TiNbGe (P-62m), neutral Ge vacancy (6-fold site), 27-atom cell, from the pure elements | MACE-MPA-0 (machine-learned potential) | energy of formation: 2.81 eV
NaNiO2 (P21/c) | r2SCAN | unit-cell edge length a: 5.418 angstrom | b-axis length: 3.003 angstrom | lattice constant c: 5.004 angstrom | ρ_calc: 4.835 g/cm^3 | ⟨dNN⟩: 1.992 angstrom | conventional unit cell angle β: 106.4 deg; vs experiment: NaNiO2 (monoclinic low-temperature form, C2/m): density 4.72 g/cm³